formula & system & method & remark & result \\
\hline
gaseous SnCl3(OEt) & name: trichloro(ethoxo)tin & ωB97M-V//ωB97X-D3(BJ) & - & Cl 3p contribution to the orbital occupied by the extra electron at the optimized anion geometry 43 %; Sn 5s contribution to the orbital occupied by the extra electron at the optimized anion geometry 34 %; Sn 5p contribution to the orbital occupied by the extra electron at the optimized anion geometry 14 %; RMS radius of the excess-electron orbital in the relaxed anion 2.3 Å \\
CdI2-type hafnium disulfide & N-for-S substitution (NS) & HSE06 + a hydrogenic model with r²SCAN's band mass & not converged with the cell's size; not checked against measurements & E(0/1−) - E$_{VBM}$ 0.03 eV; E$_{CBM}$ - E(0/1−) 1.80 eV \\